## MoSeTe (R3m)
PBEsol results
average electron effective mass: 0.53 m_e